Computed values

L12 AlCu3, Sn_Cu, 1 in every 24 substituted by SevenNet-0 (machine-learned potential) -> ΔE_sub 0.90 eV